DFT results

isolated Si⁰–Ni⁰ atom pair, lowest state identified, atoms colliding head-on, vs. initial relative kinetic energy by scalar-relativistic MP2 (remark: not checked against measurements) => classical turning point at 30 eV 1.096 Å, classical turning point at 300 eV 0.675 Å, classical turning point at 1000 eV 0.4572 Å, classical turning point at 3000 eV 0.3039 Å
isolated Be⁰–F⁰ atom pair, lowest state identified, atoms colliding head-on, vs. initial relative kinetic energy by scalar-relativistic LDA (remark: not checked against measurements) => classical turning point at 1 eV 0.942 Å, classical turning point at 3 eV 0.912 Å, classical turning point at 10 eV 0.837 Å, classical turning point at 30 eV 0.717 Å, classical turning point at 100 eV 0.531 Å, classical turning point at 300 eV 0.333 Å
an isolated pair of neutral Al and Cu atoms, lowest electronic state found, head-on collision, by centre-of-mass energy by scalar-relativistic ωB97M-V (remark: not checked against measurements) => classical turning point at 1 eV 1.684 Å, classical turning point at 3 eV 1.576 Å, classical turning point at 10 eV 1.369 Å, classical turning point at 30 eV 1.127 Å, classical turning point at 100 eV 0.879 Å, classical turning point at 300 eV 0.671 Å
an isolated pair of neutral S and Hg atoms, lowest electronic state found, head-on collision, by centre-of-mass energy by scalar-relativistic r²SCAN (remark: not checked against measurements) => classical turning point at 1000 eV 0.604 Å, classical turning point at 3000 eV 0.4232 Å
isolated Ca⁰–Se⁰ atom pair, lowest state identified, atoms colliding head-on, vs. initial relative kinetic energy by scalar-relativistic MP2 (remark: not checked against measurements) => classical turning point at 1 eV 1.882 Å, classical turning point at 3 eV 1.795 Å, classical turning point at 10 eV 1.607 Å, classical turning point at 100 eV 1.044 Å, classical turning point at 300 eV 0.780 Å, classical turning point at 1000 eV 0.535 Å
isolated Co⁰–Br⁰ atom pair, lowest state identified, atoms colliding head-on, vs. initial relative kinetic energy by scalar-relativistic MP2 (remark: not checked against measurements) => classical turning point at 1000 eV 0.570 Å
isolated C⁰–Ir⁰ atom pair, lowest state identified, atoms colliding head-on, vs. initial relative kinetic energy by scalar-relativistic r²SCAN (remark: not checked against measurements) => classical turning point at 300 eV 0.646 Å, classical turning point at 1000 eV 0.445 Å, classical turning point at 3000 eV 0.2967 Å
an isolated pair of neutral O and Mn atoms, lowest electronic state found, head-on collision, by centre-of-mass energy by scalar-relativistic ωB97M-V (remark: not checked against measurements) => classical turning point at 1000 eV 0.3723 Å, classical turning point at 3000 eV 0.231 Å
isolated N⁰–Ga⁰ atom pair, lowest state identified, atoms colliding head-on, vs. initial relative kinetic energy by scalar-relativistic MP2 (remark: not checked against measurements) => classical turning point at 1000 eV 0.3796 Å, classical turning point at 3000 eV 0.2354 Å
isolated P⁰–K⁰ atom pair, lowest state identified, atoms colliding head-on, vs. initial relative kinetic energy by scalar-relativistic ωB97M-V (remark: not checked against measurements) => classical turning point at 1 eV 2.075 Å, classical turning point at 3 eV 1.822 Å, classical turning point at 10 eV 1.500 Å, classical turning point at 30 eV 1.232 Å, classical turning point at 100 eV 0.957 Å, classical turning point at 300 eV 0.679 Å
isolated Na⁰–Xe⁰ atom pair, lowest state identified, atoms colliding head-on, vs. initial relative kinetic energy by scalar-relativistic ωB97M-V (remark: not checked against measurements) => classical turning point at 1 eV 2.468 Å, classical turning point at 3 eV 2.107 Å, classical turning point at 10 eV 1.726 Å, classical turning point at 30 eV 1.368 Å, classical turning point at 100 eV 1.019 Å, classical turning point at 300 eV 0.773 Å
isolated P⁰–Ga⁰ atom pair, lowest state identified, atoms colliding head-on, vs. initial relative kinetic energy by scalar-relativistic PBE0 (remark: not checked against measurements) => classical turning point at 1000 eV 0.4841 Å, classical turning point at 3000 eV 0.322 Å
isolated As⁰–Hg⁰ atom pair, lowest state identified, atoms colliding head-on, vs. initial relative kinetic energy by scalar-relativistic PBE0 (remark: not checked against measurements) => classical turning point at 1000 eV 0.690 Å, classical turning point at 3000 eV 0.507 Å
isolated Cu⁰–Rb⁰ atom pair, lowest state identified, atoms colliding head-on, vs. initial relative kinetic energy by scalar-relativistic LDA (remark: not checked against measurements) => classical turning point at 1 eV 1.844 Å, classical turning point at 3 eV 1.717 Å, classical turning point at 10 eV 1.507 Å, classical turning point at 30 eV 1.280 Å, classical turning point at 100 eV 1.020 Å, classical turning point at 300 eV 0.803 Å
an isolated pair of neutral Mo and Os atoms, lowest electronic state found, head-on collision, by centre-of-mass energy by scalar-relativistic MP2 (remark: not checked against measurements; less sure, as one determinant describes the pair poorly) => classical turning point at 300 eV 0.944 Å
isolated Ni⁰–Os⁰ atom pair, lowest state identified, atoms colliding head-on, vs. initial relative kinetic energy by scalar-relativistic CCSD(T) (remark: not checked against measurements; lacks spin-orbit coupling, which matters here) => classical turning point at 30 eV 1.303 Å, classical turning point at 100 eV 1.069 Å
isolated Se⁰–Os⁰ atom pair, lowest state identified, atoms colliding head-on, vs. initial relative kinetic energy by scalar-relativistic LDA (remark: not checked against measurements) => classical turning point at 300 eV 0.913 Å, classical turning point at 1000 eV 0.678 Å, classical turning point at 3000 eV 0.502 Å
isolated N⁰–La⁰ atom pair, lowest state identified, atoms colliding head-on, vs. initial relative kinetic energy by scalar-relativistic Hartree-Fock (remark: not checked against measurements) => classical turning point at 3000 eV 0.2974 Å
an isolated pair of neutral Br and Hf atoms, lowest electronic state found, head-on collision, by centre-of-mass energy by scalar-relativistic CCSD(T) (remark: not checked against measurements; lacks spin-orbit coupling, which matters here) => classical turning point at 10 eV 1.655 Å, classical turning point at 30 eV 1.444 Å, classical turning point at 100 eV 1.164 Å
an isolated pair of neutral B and Cl atoms, lowest electronic state found, head-on collision, by centre-of-mass energy by scalar-relativistic r²SCAN (remark: not checked against measurements) => classical turning point at 1000 eV 0.2893 Å, classical turning point at 3000 eV 0.1617 Å
isolated Al⁰–Se⁰ atom pair, lowest state identified, atoms colliding head-on, vs. initial relative kinetic energy by scalar-relativistic r²SCAN (remark: not checked against measurements) => classical turning point at 1000 eV 0.4814 Å, classical turning point at 3000 eV 0.3173 Å
isolated Si⁰–Ag⁰ atom pair, lowest state identified, atoms colliding head-on, vs. initial relative kinetic energy by scalar-relativistic LDA (remark: not checked against measurements) => classical turning point at 1 eV 1.712 Å, classical turning point at 3 eV 1.630 Å, classical turning point at 10 eV 1.459 Å, classical turning point at 30 eV 1.247 Å, classical turning point at 100 eV 0.999 Å, classical turning point at 300 eV 0.776 Å
isolated V⁰–La⁰ atom pair, lowest state identified, atoms colliding head-on, vs. initial relative kinetic energy by scalar-relativistic MP2 (remark: not checked against measurements) => classical turning point at 100 eV 1.087 Å, classical turning point at 300 eV 0.855 Å, classical turning point at 1000 eV 0.613 Å, classical turning point at 3000 eV 0.4386 Å
isolated N⁰–Bi⁰ atom pair, lowest state identified, atoms colliding head-on, vs. initial relative kinetic energy by scalar-relativistic PBE0 (remark: not checked against measurements) => classical turning point at 1000 eV 0.4916 Å, classical turning point at 3000 eV 0.3273 Å
isolated Lu⁰–Au⁰ atom pair, lowest state identified, atoms colliding head-on, vs. initial relative kinetic energy by scalar-relativistic PBE0 (remark: not checked against measurements) => classical turning point at 1 eV 1.947 Å, classical turning point at 3 eV 1.868 Å, classical turning point at 10 eV 1.701 Å, classical turning point at 30 eV 1.487 Å, classical turning point at 100 eV 1.225 Å, classical turning point at 300 eV 0.993 Å
isolated Sb⁰–Re⁰ atom pair, lowest state identified, atoms colliding head-on, vs. initial relative kinetic energy by scalar-relativistic PBE0 (remark: not checked against measurements; lacks spin-orbit coupling, which matters here) => classical turning point at 1 eV 2.006 Å, classical turning point at 3 eV 1.919 Å, classical turning point at 10 eV 1.756 Å, classical turning point at 30 eV 1.543 Å, classical turning point at 100 eV 1.254 Å
isolated Zn⁰–Re⁰ atom pair, lowest state identified, atoms colliding head-on, vs. initial relative kinetic energy by scalar-relativistic MP2 (remark: not checked against measurements; lacks spin-orbit coupling, which matters here) => classical turning point at 1 eV 2.296 Å, classical turning point at 3 eV 1.979 Å, classical turning point at 10 eV 1.672 Å, classical turning point at 100 eV 1.109 Å
isolated Li⁰–Ca⁰ atom pair, lowest state identified, atoms colliding head-on, vs. initial relative kinetic energy by scalar-relativistic PBE0 (remark: not checked against measurements) => classical turning point at 1000 eV 0.248 Å, classical turning point at 3000 eV 0.1319 Å
isolated He⁰–Si⁰ atom pair, lowest state identified, atoms colliding head-on, vs. initial relative kinetic energy by scalar-relativistic LDA (remark: not checked against measurements) => classical turning point at 1 eV 1.444 Å, classical turning point at 3 eV 1.209 Å, classical turning point at 10 eV 0.963 Å, classical turning point at 30 eV 0.749 Å, classical turning point at 100 eV 0.520 Å, classical turning point at 300 eV 0.3153 Å
isolated Ne⁰–Kr⁰ atom pair, lowest state identified, atoms colliding head-on, vs. initial relative kinetic energy by scalar-relativistic ωB97M-V (remark: the same calculation in r2SCAN missed its lab check on noble gases' repulsion below 80 eV) => classical turning point at 1000 eV 0.4517 Å, classical turning point at 3000 eV 0.2956 Å
isolated O⁰–Co⁰ atom pair, lowest state identified, atoms colliding head-on, vs. initial relative kinetic energy by scalar-relativistic LDA (remark: not checked against measurements) => classical turning point at 1 eV 1.172 Å, classical turning point at 3 eV 1.139 Å, classical turning point at 10 eV 1.054 Å, classical turning point at 30 eV 0.916 Å, classical turning point at 100 eV 0.718 Å, classical turning point at 300 eV 0.547 Å
an isolated pair of neutral Co and Hg atoms, lowest electronic state found, head-on collision, by centre-of-mass energy by scalar-relativistic MP2 (remark: not checked against measurements; less sure, as one determinant describes the pair poorly) => classical turning point at 30 eV 1.416 Å, classical turning point at 100 eV 1.129 Å, classical turning point at 300 eV 0.884 Å